Computed values

CePt3Al2 (space group P6/mmm) by DFT (r2SCAN) -> calculated density 12 g cm⁻³
C8H11Cl3CuN4O3 (space group P-1) by r2SCAN+rVV10 -> Cu 3d electron count per atom (filled states) 9.3, occupied Cu 3d band centre relative to the VBM -2.02 eV, C 2p electron count per atom (filled states) 2.3, occupied C 2p band centre relative to the VBM -5.86 eV, O 2p electron count per atom (filled states) 4.8, occupied O 2p band centre relative to the VBM -3.74 eV
C10H5FN2 (space group P-1) by DFT (r2SCAN) -> r2SCAN E_g w/o SOC 2.42 eV
BiCeNSe2 (space group P4/nmm) by r2SCAN+rVV10 shifted to the HSE06 gap -> calculated energy difference ΔE (absorption onset minus band gap) 0.03 eV, lowest photon energy with direct absorption coefficient α_dir ≥ 10 μm⁻¹ 1.31 eV, α at 589 nm (direct transitions only) 58 per μm, limiting efficiency of a 0.5-micrometre-thick solar cell based on the direct absorption spectrum 30.3 %
PaCo2Cs2O6 (space group P2_1/m) by r2SCAN+U -> magnetic moment 0.1 μ_B/atom
Sn4FeMg (space group I4/mcm) by DFT (r2SCAN) -> enthalpy of formation 0.1 eV/atom
Bi3Te (space group Pmm2) by r2SCAN+rVV10 -> maximum ρλ over the transport axes 10.7 ×10⁻¹⁶ Ω m²
TlCu(CO3)(OH) (space group P6_3/m) by r2SCAN+U+rVV10 -> H 1s electron count per atom (filled states) 0.3, occupied H 1s band centre relative to the VBM -6.70 eV, C 2p electron count per atom (filled states) 1.4, occupied C 2p band centre relative to the VBM -6.54 eV, O 2p electron count per atom (filled states) 4.9, occupied O 2p band centre relative to the VBM -3.90 eV
Cs3Fe2Cl9 (space group P63/mmc) by r2SCAN+U+rVV10 -> hole eff. mass (ab plane) 2.2 m0
MnBrCl2 (space group C2/m) by r2SCAN+U+rVV10 -> m*_h,a 3.7 m0, hole effective mass along the b axis 10 m0, effective mass of holes along c* 12 m0
RbV(HPO3)2 (space group Cmc21) by r2SCAN+U -> V magnetic moment 1.57 μB
SrBi2O(BO3)2 (space group P63/m) by r2SCAN+rVV10 -> enthalpy of formation -2.3 eV/atom
RuP3 (space group P-1) by DFT (r2SCAN) -> bandgap pressure coefficient α_P 8.5 meV/GPa, calculated derivative of the band gap with respect to ln V -1.44 eV, calculated logarithmic volume derivative of the minimum direct bandgap -1.92 eV, bulk modulus of elasticity 169 GPa
ordered Ca3As1.5P0.5 (space group P2_1/c) by r2SCAN+rVV10 -> elastic constant C46 -1.0 GPa
C12H12N4O2S (space group P-1) by r2SCAN+rVV10 -> N 2p electron count per atom (filled states) 3.2, occupied N 2p band centre relative to the VBM -4.47 eV, S 3p electron count per atom (filled states) 3.8, occupied S 3p band centre relative to the VBM -2.43 eV
RhV3Nb2 (space group P6_3/mmc) by DFT (r2SCAN) -> partial DOS of Nb 4d states at E_F per eV and Nb atom 0.81, partial DOS of V 3d states at E_F per eV and V atom 0.98, partial DOS of Rh 4d states at E_F per eV and Rh atom 0.62